{"compound": "ZnMgHgS2Se", "space_group": "Pm, #6", "method": "MACE-MPA-0+D3(BJ) (machine-learned potential)", "Hill-averaged shear modulus GH [GPa]": 15.03, "E_VRH [GPa]": 41.45, "frequency of the highest optical mode at Γ in the computed cell [cm^-1]": 334.8, "ΔH_mix relative to HgZn2S2Se (R3m) and HgMg2S2Se (R3m) [meV atom⁻¹]": 4.804, "Poisson's ratio νH in the Hill approximation": 0.379, "longitudinal wave velocity of the polycrystalline aggregate [km/s]": 3.892}
{"compound": "Mg2Ca2SiGe5", "space_group": "Pm, #6", "method": "PBEsol", "calculated bandgap [eV]": 0.00}
{"compound": "HgMg2I4", "space_group": "R-3m, #166", "method": "optB86b-vdW", "ΔEf [eV atom⁻¹]": -1.20}
{"compound": "CrYO3", "space_group": "R-3c, #167", "system": "lattice parameters set to LaCrO3 values", "method": "r²SCAN", "calculated bandgap [eV]": 2.03}
{"compound": "Cr2TaN", "space_group": "Cmmm, #65", "method": "HSE06", "D(E) averaged from about 0.2 eV below to about 0.2 eV above EF [states/eV per atom]": 0.489, "mean Fermi velocity ⟨vF⟩ [10⁵ m/s]": 4.556}
{"compound": "In2Al2P3As", "space_group": "P-4m2", "method": "r²SCAN", "remark": "without LO-TO splitting", "highest optical phonon frequency at Γ [cm^-1]": 421}
{"compound": "AlGa3PN3", "space_group": "Pm, #6", "system": "-0.8% uniaxial strain parallel to [100]", "method": "HSE06", "calculated bandgap [eV]": 0.79}
{"compound": "Cd2Ge2P3Sb", "space_group": "C2", "method": "HSE06", "volume per atom [Å^3/atom]": 24.5}
{"compound": "KCs2AsF6", "space_group": "Fm-3m, #225", "method": "r²SCAN", "volume per atom [Å^3/atom]": 19.6}
{"compound": "Co2WTa3", "space_group": "Fmm2, #42", "system": "under biaxial strain of -0.75% in the (001) plane", "method": "PBEsol", "softest optical mode frequency at q = 0 (negative if unstable) [cm^-1]": 93.23}
{"compound": "GdCuMnGe2", "space_group": "I-4m2", "system": "-3.6% biaxial strain in the (100) plane", "method": "r2SCAN+SOC", "D(E) averaged from about 0.2 eV below to about 0.2 eV above EF [states/eV per atom]": 0.413, "largest atomic spin magnetic moment [μB]": 6.850, "maximum on-site orbital magnetic moment (absolute value) [μB]": 0.008}
{"compound": "Si3CGe2", "space_group": "I-4m2", "system": "-2.4% uniaxial strain along [110]", "method": "HSE06", "total energy per atom referenced to zero strain [meV atom⁻¹]": 4.644, "uniaxial stress σ (positive in tension) [GPa]": -3.577}